| compound | system | method | remark | passivation reaction energy (negative if exothermic) exchanging atoms with rhombohedral Sb and Si (Fermi level at mid-gap of Si) [eV] |
|---|---|---|---|---|
| Si dangling bond (backed by two Si and one O) with Sb in place of the Si near the interface of La-doped HfO2/SiO2 on Si(001) | 0.4 Å deep in Si, interface 4, bottom Si(001)/SiO₂ interface | HSE06 | one site in one model; not checked against measurements | -0.16 |